First-principles data

Compound  Symmetry  Case  Method  Ionization potential [eV]
B$_2$NP (100) surface  Pmn2$_1$, No. 31  7.2 Å film  r²SCAN+D3(BJ)-ATM  5.88